Simulation summary

When an F atom (bonded to Ge of the surface) of reacted NF3 (split into F2N (on Ge) and F (on Ge)) on dimerized Ge(100) (2×1) with a monolayer of H, one on each dimer atom (coverage 0.78 per nm²) is calculated with r2SCAN+rVV10 (remark: other products may be lower), the bond length F-Ge (to the surface) is 1.77 Å and the height above the adsorbate-free surface's top heavy atom is 0.8 Å.